Calculations on YHfSbO6 [P-31c] (at 300 K) with DFT (r2SCAN) yield a 100 × F_cubic/F_harmonic at classical thermal displacements of 14, a percentage of the inverse lifetime of heat-carrying phonons due to four-phonon collisions of 3 and a 100 × κC/(κP + κC) of 4. Calculations on Ca2Ni3O8 [C2/m] (at 300 K) with r²SCAN+U yield a 100 × F_cubic/F_harmonic at classical thermal displacements of 14, a percentage of the inverse lifetime of heat-carrying phonons due to four-phonon collisions of 2 and a 100 × κC/(κP + κC) of 1. With r²SCAN+U, we obtain for MgTi₂VO₆ [#146] (calculated at 600 K) a 100 × F_cubic/F_harmonic at classical thermal displacements of 22, a percentage of the inverse lifetime of heat-carrying phonons due to four-phonon collisions of 6 and a 100 × κC/(κP + κC) of 13. With DFT (r2SCAN), we obtain for CuGaSeS [#24] (calculated at 300 K) a 100 × F_cubic/F_harmonic at classical thermal displacements of 21, a percentage of the inverse lifetime of heat-carrying phonons due to four-phonon collisions of 13 and a 100 × κC/(κP + κC) of 2.